Q: What does r2SCAN meta-GGA give for CaLa3As3 [R3c]?
A: The volume per atom is 28 Å3/atom.